Relaxed structures from a DFT study of NH2 adsorbed on Al/Cu-terminated η2-CuAl(001) (axes b < c < a)

They can include metastable forms and reference structures, such as a clean host or a free molecule. Learned potentials proposed many of the starting structures, and made any amorphous part.

A slab (Al60Cu55H2N), relaxed in rev-vdW-DF2 with the first 80 atoms held:
118
Lattice="11.861 0 0 -5.7262 10.3872 0 0 0 27.5" pbc="T T F"
Al 3.222 1.439 6
Cu 5.719 1.651 6.026
Al -0.295 3.516 6
Cu 2.202 3.728 6.026
Al 8.048 5.594 6
Cu -1.315 5.806 6.026
Al 4.531 7.671 6
Cu 7.028 7.883 6.026
Al 1.013 9.749 6
Cu 3.511 9.961 6.026
Al 8.217 1.863 6.053
Al 4.699 3.94 6.053
Al 1.182 6.018 6.053
Al -2.335 8.095 6.053
Al 6.008 10.173 6.053
Cu 1.074 1.818 7.314
Cu 9.417 3.895 7.314
Cu 5.9 5.973 7.314
Cu 2.382 8.05 7.314
Cu -1.135 10.128 7.314
Cu 10.333 1.429 7.399
Cu 6.815 3.507 7.399
Cu 3.298 5.584 7.399
Cu -0.219 7.662 7.399
Cu -3.737 9.739 7.399
Al 5.745 1.694 8.638
Al 2.228 3.772 8.638
Al -1.29 5.849 8.638
Al 7.054 7.926 8.638
Al 3.536 10.004 8.638
Al 2.954 0.985 8.86
Al -0.563 3.063 8.86
Al 7.78 5.14 8.86
Al 4.263 7.217 8.86
Al 0.745 9.295 8.86
Al 0.163 0.276 9.083
Al 8.507 2.353 9.083
Al 4.989 4.431 9.083
Al 1.472 6.508 9.083
Al -2.046 8.586 9.083
Cu 7.436 0.541 10.321
Cu 3.919 2.618 10.321
Cu 0.401 4.696 10.321
Cu -3.116 6.773 10.321
Cu 5.227 8.851 10.321
Cu 4.834 0.152 10.406
Cu 1.317 2.229 10.406
Cu -2.201 4.307 10.406
Cu 6.143 6.384 10.406
Cu 2.625 8.462 10.406
Al 9.552 0.107 11.668
Cu 0.189 0.319 11.694
Al 2.686 0.531 11.72
Al 6.035 2.185 11.668
Cu 8.532 2.397 11.694
Al -0.832 2.608 11.72
Al 2.517 4.262 11.668
Cu 5.015 4.474 11.694
Al 7.512 4.686 11.72
Al -1 6.34 11.668
Cu 1.497 6.551 11.694
Al 3.995 6.763 11.72
Al -4.518 8.417 11.668
Cu -2.02 8.629 11.694
Al 0.477 8.841 11.72
Cu 7.404 0.486 12.982
Cu 3.886 2.564 12.982
Cu 0.369 4.641 12.982
Cu -3.148 6.718 12.982
Cu 5.195 8.796 12.982
Cu 4.802 0.097 13.067
Cu 1.284 2.175 13.067
Cu -2.233 4.252 13.067
Cu 6.111 6.33 13.067
Cu 2.593 8.407 13.067
Al 0.214 0.362 14.305
Al 8.557 2.44 14.305
Al 5.04 4.517 14.305
Al 1.523 6.595 14.305
Al -1.995 8.672 14.305
Al 5.791 1.767 14.538
Al 2.308 3.828 14.513
Al 7.097 7.993 14.533
Al 3.58 10.065 14.536
Al -1.316 5.886 14.574
Al -0.528 3.06 14.715
Al 0.787 9.369 14.728
Al 2.987 1.024 14.754
Al 7.784 5.213 14.778
Al 4.282 7.259 14.778
Cu 0.622 5.05 15.941
Cu -0.284 7.556 15.919
Cu 10.243 1.289 16.075
Cu 6.763 3.373 16.097
Cu 3.152 5.458 16.134
Cu -3.833 9.595 16.077
Cu 7.705 0.972 16.187
Cu 4.191 3.063 16.19
Cu 5.451 9.264 16.202
Cu -2.804 7.213 16.261
Al 0.575 0.998 17.111
Al 8.985 3.121 17.133
Al 5.425 5.15 17.11
Al -1.615 9.296 17.095
Cu 3.043 1.145 17.25
Cu -0.462 3.242 17.224
Cu 0.821 9.412 17.227
Al 5.525 1.292 17.302
Al 1.985 3.404 17.274
Cu 7.963 5.319 17.302
Cu 4.265 7.325 17.308
Al 6.807 7.525 17.299
Al 3.232 9.516 17.279
Al -1.239 5.638 17.543
Al 1.598 6.988 17.473
N 0.194 6.339 18.813
H -0.102 7.13 19.403
H 0.494 5.588 19.45

A slab (Al60Cu55H2N), relaxed in rev-vdW-DF2 with the first 80 atoms held:
118
Lattice="11.861 0 0 -5.7262 10.3872 0 0 0 27.5" pbc="T T F"
Al 3.222 1.439 6
Cu 5.719 1.651 6.026
Al -0.295 3.516 6
Cu 2.202 3.728 6.026
Al 8.048 5.594 6
Cu -1.315 5.806 6.026
Al 4.531 7.671 6
Cu 7.028 7.883 6.026
Al 1.013 9.749 6
Cu 3.511 9.961 6.026
Al 8.217 1.863 6.053
Al 4.699 3.94 6.053
Al 1.182 6.018 6.053
Al -2.335 8.095 6.053
Al 6.008 10.173 6.053
Cu 1.074 1.818 7.314
Cu 9.417 3.895 7.314
Cu 5.9 5.973 7.314
Cu 2.382 8.05 7.314
Cu -1.135 10.128 7.314
Cu 10.333 1.429 7.399
Cu 6.815 3.507 7.399
Cu 3.298 5.584 7.399
Cu -0.219 7.662 7.399
Cu -3.737 9.739 7.399
Al 5.745 1.694 8.638
Al 2.228 3.772 8.638
Al -1.29 5.849 8.638
Al 7.054 7.926 8.638
Al 3.536 10.004 8.638
Al 2.954 0.985 8.86
Al -0.563 3.063 8.86
Al 7.78 5.14 8.86
Al 4.263 7.217 8.86
Al 0.745 9.295 8.86
Al 0.163 0.276 9.083
Al 8.507 2.353 9.083
Al 4.989 4.431 9.083
Al 1.472 6.508 9.083
Al -2.046 8.586 9.083
Cu 7.436 0.541 10.321
Cu 3.919 2.618 10.321
Cu 0.401 4.696 10.321
Cu -3.116 6.773 10.321
Cu 5.227 8.851 10.321
Cu 4.834 0.152 10.406
Cu 1.317 2.229 10.406
Cu -2.201 4.307 10.406
Cu 6.143 6.384 10.406
Cu 2.625 8.462 10.406
Al 9.552 0.107 11.668
Cu 0.189 0.319 11.694
Al 2.686 0.531 11.72
Al 6.035 2.185 11.668
Cu 8.532 2.397 11.694
Al -0.832 2.608 11.72
Al 2.517 4.262 11.668
Cu 5.015 4.474 11.694
Al 7.512 4.686 11.72
Al -1 6.34 11.668
Cu 1.497 6.551 11.694
Al 3.995 6.763 11.72
Al -4.518 8.417 11.668
Cu -2.02 8.629 11.694
Al 0.477 8.841 11.72
Cu 7.404 0.486 12.982
Cu 3.886 2.564 12.982
Cu 0.369 4.641 12.982
Cu -3.148 6.718 12.982
Cu 5.195 8.796 12.982
Cu 4.802 0.097 13.067
Cu 1.284 2.175 13.067
Cu -2.233 4.252 13.067
Cu 6.111 6.33 13.067
Cu 2.593 8.407 13.067
Al 0.214 0.362 14.305
Al 8.557 2.44 14.305
Al 5.04 4.517 14.305
Al 1.523 6.595 14.305
Al -1.995 8.672 14.305
Al 5.792 1.765 14.528
Al -1.259 5.944 14.498
Al 7.084 7.991 14.52
Al 3.575 10.077 14.535
Al 2.261 3.81 14.561
Al 3.008 1.013 14.739
Al -0.537 3.138 14.838
Al 7.82 5.188 14.756
Al 4.285 7.263 14.763
Al 0.78 9.345 14.757
Cu -3.819 9.587 16.041
Cu 10.242 1.302 16.093
Cu 6.737 3.374 16.069
Cu 0.638 5.112 16.081
Cu 3.194 5.437 16.099
Cu -0.313 7.531 16.073
Cu 7.681 0.983 16.185
Cu 4.18 3.07 16.189
Cu -2.876 7.217 16.158
Cu 5.473 9.289 16.175
Al 0.604 1.001 17.054
Al 5.41 5.152 17.122
Al 1.868 7.214 17.126
Al -1.641 9.317 17.118
Cu 3.018 1.162 17.235
Al 8.918 3.067 17.159
Al 5.492 1.315 17.313
Cu 7.867 5.304 17.262
Al -1.524 5.49 17.256
Cu 4.341 7.375 17.268
Al 6.816 7.549 17.302
Cu 0.821 9.455 17.267
Al 3.293 9.615 17.306
Cu -0.494 3.235 17.419
Al 2.059 3.445 17.442
N 0.958 3.656 18.961
H 0.789 4.579 19.372
H 1.022 2.964 19.713
